r²SCAN+rVV10 with HSE06 band edges run on La2O2Se (0001) covered by ZnP2 (001) finished: valence offset (film less substrate) = 0.760 eV, conduction offset (film less substrate) = -0.377 eV
r²SCAN+rVV10 with HSE06 band edges run on LiI (100) covered by Ag2BaS2 (10-11) finished: valence offset (film less substrate) = 1.09 eV, conduction offset (film less substrate) = -1.88 eV
r²SCAN+rVV10 with HSE06 band edges run on cubic CdSe (110) covered by cubic CuI (110) finished: valence offset (film less substrate) = 0.696 eV, conduction offset (film less substrate) = 1.86 eV
r²SCAN+rVV10 with HSE06 band edges run on RbPrSe2 (10-14) covered by NaCl (100) (remark: 4f levels left out) finished: valence offset (film less substrate) = -2.67 eV, conduction offset (film less substrate) = 1.50 eV
r²SCAN+rVV10 with HSE06 band edges run on trigonal La2O3 (0001) covered by InGaO3 (0001) finished: valence offset (film less substrate) = -1.89 eV, conduction offset (film less substrate) = -3.86 eV
r²SCAN+rVV10 with HSE06 band edges run on InVO4 (011) covered by monoclinic Al2O3 (100) finished: valence offset (film less substrate) = 1.97 eV, conduction offset (film less substrate) = 3.96 eV
r²SCAN+rVV10 with HSE06 band edges run on IrP3 (110) covered by SrF2 (110) finished: valence offset (film less substrate) = -6.26 eV, conduction offset (film less substrate) = 2.12 eV
r²SCAN+rVV10 with HSE06 band edges run on CaGeN2 (110) covered by La2O2Te (101) finished: valence offset (film less substrate) = 1.31 eV, conduction offset (film less substrate) = -0.0817 eV
r²SCAN+rVV10 with HSE06 band edges run on TiO2 (100) [P4_2/mnm] covered by KMgF3 (100) finished: valence offset (film less substrate) = -1.98 eV, conduction offset (film less substrate) = 4.44 eV
r²SCAN+rVV10 with HSE06 band edges run on Rb2PtCl6 (111) covered by PbF2 (111) finished: valence offset (film less substrate) = -0.106 eV, conduction offset (film less substrate) = 2.31 eV
r²SCAN+rVV10 with HSE06 band edges run on BiGaO3 (100) covered by CsH (100) finished: valence offset (film less substrate) = 1.32 eV, conduction offset (film less substrate) = 1.60 eV
r²SCAN+rVV10 with HSE06 band edges run on Fd-3m Si(100) on I-42d CuBSe2(101) finished: valence offset (film less substrate) = 0.351 eV, conduction offset (film less substrate) = -0.878 eV
r²SCAN+rVV10 with HSE06 band edges run on P2/c ZnWO4(010) on Pn-3m SiC2N4(100) finished: valence offset (film less substrate) = -1.39 eV, conduction offset (film less substrate) = -2.60 eV
r²SCAN+rVV10 with HSE06 band edges run on P-3m1 MgCl2(0001) on Pn-3m SiC2N4(111) finished: valence offset (film less substrate) = -1.42 eV, conduction offset (film less substrate) = 0.0145 eV
r²SCAN+rVV10 with HSE06 band edges run on Zn3Mo2O9 (001) covered by InSe (0001) [P6_3/mmc] finished: valence offset (film less substrate) = 1.31 eV, conduction offset (film less substrate) = -1.98 eV
r²SCAN+rVV10 with HSE06 band edges run on InP (100) covered by PbS (100) finished: valence offset (film less substrate) = 0.232 eV, conduction offset (film less substrate) = -0.707 eV